Simulation summary

According to r2SCAN meta-GGA, a neutral Hf monovacancy (next to 4 Au, 6 Hf and 3 Zn) in Hf4AuZn3 (space group No. 25) (32-atom cell) has a mean radial shift ⟨Δr⟩ of the defect's first neighbours (negative if inward) of -0.011 Å and a largest displacement magnitude among host-lattice atoms of 0.141 Å.
At the r2SCAN meta-GGA level, a neutral P monovacancy (site 3 of 5) in Ba2P7Br (space group No. 11) (40-atom cell) shows a mean radial shift ⟨Δr⟩ of the defect's first neighbours (negative if inward) of -0.207 Å and a largest displacement magnitude among host-lattice atoms of 0.676 Å.
According to HSE06 hybrid DFT, a neutral B monovacancy in PbB2ZrO6 (space group No. 148) (30-atom cell) has a mean radial shift ⟨Δr⟩ of the defect's first neighbours (negative if inward) of 0.387 Å and a largest displacement magnitude among host-lattice atoms of 0.590 Å.
According to r2SCAN meta-GGA, a neutral Pd monovacancy (12-fold site) in Pd6Sn2Te (space group No. 189) (27-atom cell) has a mean radial shift ⟨Δr⟩ of the defect's first neighbours (negative if inward) of -0.038 Å and a largest displacement magnitude among host-lattice atoms of 0.143 Å.
According to r2SCAN meta-GGA, a neutral Cl monovacancy in Cs2MoCl4I2 (space group No. 139) (36-atom cell) has a mean radial shift ⟨Δr⟩ of the defect's first neighbours (negative if inward) of 0.105 Å and a largest displacement magnitude among host-lattice atoms of 0.990 Å.
According to r2SCAN+D3(BJ), a neutral Se-on-S antisite defect (site 1 of 3) in TaW3S3Se5 (space group No. 6) (24-atom cell) has a mean radial shift ⟨Δr⟩ of the defect's first neighbours (negative if inward) of 0.049 Å and a largest displacement magnitude among host-lattice atoms of 0.055 Å.
According to GGA-PBEsol, a neutral Ni vacancy (next to 4 Co, 6 Ni and 2 Pt) in Co2PtNi3 (space group Amm2) (36-atom cell) has a mean radial shift ⟨Δr⟩ of the defect's first neighbours (negative if inward) of -0.018 Å and a largest displacement magnitude among host-lattice atoms of 0.049 Å.
According to r2SCAN meta-GGA, a neutral La-on-Ti antisite defect (site 1 of 3) in LiLa4Ti3O12 (space group No. 2) (40-atom cell) has a mean radial shift ⟨Δr⟩ of the defect's first neighbours (negative if inward) of 0.272 Å and a largest displacement magnitude among host-lattice atoms of 0.373 Å.
According to r2SCAN meta-GGA, a neutral Sc-on-Ga antisite defect in ordered ScIn0.8Ga0.2 (space group No. 123) (40-atom cell) has a mean radial shift ⟨Δr⟩ of the defect's first neighbours (negative if inward) of 0.083 Å and a largest displacement magnitude among host-lattice atoms of 0.130 Å.
At the r2SCAN meta-GGA level, a neutral Y monovacancy in Mg2YPd3 (space group No. 123) (24-atom cell) shows a mean radial shift ⟨Δr⟩ of the defect's first neighbours (negative if inward) of -0.008 Å and a largest displacement magnitude among host-lattice atoms of 0.138 Å.
According to r2SCAN meta-GGA, a neutral O monovacancy (next to 3 Cr and 1 Mn) in Mn2Cr3FeO8 (space group No. 166) (28-atom cell) has a mean radial shift ⟨Δr⟩ of the defect's first neighbours (negative if inward) of -0.067 Å and a largest displacement magnitude among host-lattice atoms of 0.202 Å.
At the r2SCAN meta-GGA level, a neutral Ga vacancy in ZnGaBi (space group F-43m) (24-atom cell) shows a mean radial shift ⟨Δr⟩ of the defect's first neighbours (negative if inward) of 0.033 Å and a largest displacement magnitude among host-lattice atoms of 0.085 Å.